Calculations on Lu2RuIr3 (P63/mmc) with DFT (r2SCAN) yield a rigidity modulus of 82 GPa and a Young's modulus of 218 GPa.